Compound & Symmetry & Functional & Electron effective mass m* [mₑ] \\
\hline
Li3Mg5GeSb3 & R3m & r²SCAN & 0.30 \\